DFT results

the RPA on the volume (on r2SCAN's orbitals) predicts that C$_4$Ti$_2$V$_3$ (C2/m) has a RPA equilibrium volume of 10.32 Å³/atom.